Crystal	Space group	Functional	Bulk modulus B_0 [GPa]
SnTiSi2O8	Pmmm	PBEsol	240